Formula	Symmetry	Case	Theory	Volume [Å³ per atom]
trigonal MoWCSi	P3m1	-	GGA-PBEsol	12.4
Hf2GeSiO8	Cmmm	-	r²SCAN	10.5
cubic PbCdCs₂Br₆	Fm3̄m	-	PET-OMAD-S (machine-learned potential)	36.4
orthorhombic W₂VNbGe₄Si₄	Pmma	(2,2) superlattice	PET-OMat-S (machine-learned potential)	14.7